Calculated properties

1. Cu$_{7}$Pd$_{2}$ (space group P$\bar{3}$1m, No. 162), at the lattice parameters of Ni$_{7}$Pd$_{2}$: r2SCAN mean distance to the nearest neighbour 2.490 Å, mean distance from the Cu site to its 12 nearest neighbours 2.544 Å